hexagonal ZrB2 [P6/mmm, no. 191], vacancy-assisted potassium migration, Zr-site substitutional–vacancy pair, vacancy also on the Zr site by RPBE on r2SCAN geometries (remark: the same calculation in r2SCAN missed its lab check; may not be converged with the cell's size) → diffusion activation energy at constant vacancy concentration 5.18 eV
tetragonal Ru2Al3 [I4/mmm, no. 139], vacancy-assisted copper migration, Ru-site substitutional–vacancy pair, vacancy also on the Ru site by PBEsol on r2SCAN geometries (remark: the same calculation in r2SCAN missed its lab check; an upper bound) → diffusion activation energy at constant vacancy concentration 2.98 eV
hexagonal TaSi2 [P6222, no. 180], vacancy-assisted rhodium migration, Si-site substitutional–vacancy pair, vacancy also on the Si site by DFT (r2SCAN) (remark: this method missed its lab check) → diffusion activation energy at constant vacancy concentration 0.69 eV
Ni2Al3 [P-3m1], Hf migration by the vacancy mechanism, starting from Hf on Ni's site and a vacancy of Ni, whose lowest pair has Hf moved to Al's site by RPBE on r2SCAN geometries (remark: the same calculation in r2SCAN missed its lab check; may not be converged with the cell's size; an upper bound) → diffusion activation energy at constant vacancy concentration 0.57 eV
cubic HfN [Fm-3m, no. 225], vacancy-assisted potassium migration, Hf-site substitutional–vacancy pair, vacancy also on the Hf site by DFT (r2SCAN) (remark: this method missed its lab check) → diffusion activation energy at constant vacancy concentration 4.44 eV
TiSi2 [Cmcm], Hf migration by the vacancy mechanism, on Ti's site, paired with a vacancy of Ti, axes a < c < b by optB86b-vdW on r2SCAN geometries (remark: the same calculation in r2SCAN missed its lab check) → diffusion activation energy at constant vacancy concentration 5.31 eV
hexagonal TaN [P-6m2, no. 187], vacancy-assisted antimony migration, N-site substitutional–vacancy pair, vacancy also on the N site by DFT (r2SCAN) (remark: this method missed its lab check; a structure wasn't relaxed in its final electronic state) → diffusion activation energy at constant vacancy concentration 4.17 eV
hexagonal NbB2 [P6/mmm, no. 191], vacancy-assisted tungsten migration, Nb-site substitutional–vacancy pair, vacancy also on the Nb site by RPBE on r2SCAN geometries (remark: the same calculation in r2SCAN missed its lab check) → diffusion activation energy at constant vacancy concentration 5.39 eV
Ti2N [P42/mnm], Zn migration by the vacancy mechanism, on Ti's site, paired with a vacancy of Ti by PBEsol on r2SCAN geometries (remark: the same calculation in r2SCAN missed its lab check) → diffusion activation energy at constant vacancy concentration 1.94 eV
cubic NbC [Fm-3m, no. 225], vacancy-assisted bismuth migration, Nb-site substitutional–vacancy pair, vacancy also on the Nb site by RPBE on r2SCAN geometries (remark: the same calculation in r2SCAN missed its lab check; the ideal crystal is unstable in this method; an upper bound) → diffusion activation energy at constant vacancy concentration 3.17 eV
OsAl [Pm-3m], V migration by the vacancy mechanism, starting from V on Os's site and a vacancy of Os, whose lowest pair has V moved to Al's site by DFT (r2SCAN) (remark: this method missed its lab check; an upper bound) → diffusion activation energy at constant vacancy concentration 2.23 eV
cubic TaC [Fm-3m, no. 225], vacancy-assisted iron migration, C-site substitutional–vacancy pair, vacancy also on the C site by PBEsol on r2SCAN geometries (remark: the same calculation in r2SCAN missed its lab check) → diffusion activation energy at constant vacancy concentration 2.29 eV
hexagonal MoC [P-6m2, no. 187], vacancy-assisted palladium migration, Mo-site substitutional–vacancy pair, vacancy also on the Mo site by DFT (r2SCAN) (remark: this method missed its lab check) → diffusion activation energy at constant vacancy concentration 2.38 eV
RhSi [Pnma], Ir migration by the vacancy mechanism, on Rh's site, paired with a vacancy of Rh, axes b < a < c by DFT (r2SCAN) (remark: this method missed its lab check) → diffusion activation energy at constant vacancy concentration 2.92 eV
cubic ScAl [Pm-3m, no. 221], vacancy-assisted palladium migration, Sc-site substitutional–vacancy pair, vacancy also on the Sc site by PBEsol on r2SCAN geometries (remark: the same calculation in r2SCAN missed its lab check; the whole cell distorts, so it may depend on the cell's size; may not be converged with the cell's size; an upper bound) → diffusion activation energy at constant vacancy concentration 1.53 eV
RuSi [Pm-3m], Sc migration by the vacancy mechanism, on Ru's site, paired with a vacancy of Ru by RPBE on r2SCAN geometries (remark: the same calculation in r2SCAN missed its lab check; may not be converged with the cell's size; an upper bound) → diffusion activation energy at constant vacancy concentration 2.93 eV
IrSi [Pnma], Co migration by the vacancy mechanism, on Ir's site, paired with a vacancy of Ir, axes b < a < c by RPBE on r2SCAN geometries (remark: the same calculation in r2SCAN missed its lab check) → diffusion activation energy at constant vacancy concentration 2.50 eV
hexagonal NbSi2 [P6222, no. 180], vacancy-assisted platinum migration, Si-site substitutional–vacancy pair, vacancy also on the Si site by DFT (r2SCAN) (remark: this method missed its lab check) → diffusion activation energy at constant vacancy concentration 0.56 eV
hexagonal Pd2Si [P-62m, no. 189], vacancy-assisted hafnium migration, Pd-site substitutional–vacancy pair, vacancy also on the Pd site by PBEsol on r2SCAN geometries (remark: the same calculation in r2SCAN missed its lab check; the whole cell distorts, so it may depend on the cell's size) → diffusion activation energy at constant vacancy concentration 1.47 eV
cubic NiSi2 [Fm-3m, no. 225], vacancy-assisted zinc migration, Si-site substitutional–vacancy pair, vacancy also on the Si site by PBEsol on r2SCAN geometries (remark: the same calculation in r2SCAN missed its lab check; an upper bound) → diffusion activation energy at constant vacancy concentration 1.46 eV
cubic HfC [Fm-3m, no. 225], vacancy-assisted iron migration, C-site substitutional–vacancy pair, vacancy also on the C site by DFT (r2SCAN) (remark: this method missed its lab check) → diffusion activation energy at constant vacancy concentration 2.70 eV
NbN [P-6m2], Ti migration by the vacancy mechanism, on Nb's site, paired with a vacancy of Nb by DFT (r2SCAN) (remark: this method missed its lab check) → diffusion activation energy at constant vacancy concentration 2.75 eV
hexagonal TaB2 [P6/mmm, no. 191], vacancy-assisted bismuth migration, Ta-site substitutional–vacancy pair, vacancy also on the Ta site by PBEsol on r2SCAN geometries (remark: the same calculation in r2SCAN missed its lab check) → diffusion activation energy at constant vacancy concentration 5.82 eV
hexagonal MoP [P-6m2, no. 187], vacancy-assisted bismuth migration, P-site substitutional–vacancy pair, vacancy also on the P site by PBEsol on r2SCAN geometries (remark: the same calculation in r2SCAN missed its lab check) → diffusion activation energy at constant vacancy concentration 2.39 eV
trigonal W2C [P-31m, no. 162], vacancy-assisted hafnium migration, W-site substitutional–vacancy pair, vacancy also on the W site by PBEsol on r2SCAN geometries (remark: the same calculation in r2SCAN missed its lab check) → diffusion activation energy at constant vacancy concentration 3.10 eV
orthorhombic TiSi [Pnma, no. 62], vacancy-assisted tungsten migration, on the Ti site, paired with a V_Ti, axes b < c < a by optB86b-vdW on r2SCAN geometries (remark: the same calculation in r2SCAN missed its lab check) → diffusion activation energy at constant vacancy concentration 3.65 eV